Computed values

Task: estimate the HSE result for ordered CsBa0.5Sr0.5TeF (space group #99).
Answer: volume 33 Å³ per atom

Task: estimate the r²SCAN result for Pd2In intermetallic (space group #62).
Answer: volume 17 Å³ per atom

Task: estimate the MACE-MPA-0 (machine-learned potential) result for Ta2Mn3Al (space group Cmmm).
Answer: volume 14 Å³ per atom

Q: What does MACE-MPA-0 (machine-learned potential) give for CoPtGeSi3 (space group R3m)?
A: The volume is 15 Å³ per atom.

Task: estimate the EAM (force field) result for TiMoCo6 (space group P-6m2).
Answer: volume 12 Å³ per atom

Q: What does MACE-MPA-0 (machine-learned potential) give for Hg2ZnSeTe2 (space group P3m1) (at 6 GPa)?
A: The volume is 29 Å³ per atom.

Task: estimate the vdW-DF result for CH4 (space group #217) (pressure: 0.5 GPa).
Answer: volume 10 Å³ per atom

Q: What does r²SCAN give for Zr4NbCN4 (space group R3m)?
A: The volume is 12 Å³ per atom.